* Al4P3Sb [Cm], same cell size and shape as Ga4P3Sb: PBE0+D3(BJ)-ATM calculated E_gap 1.93 eV
* CdPtH6 [R-3], at 3 GPa: DFT (r2SCAN) calculated E_gap 1.56 eV
* Al2AsP [R3m], ε_biax = +4.5% in the (0001) plane: DFT-PBEsol calculated E_gap 1.11 eV
* Fe2O6PbTi [R3]: HSE03 calculated E_gap 2.29 eV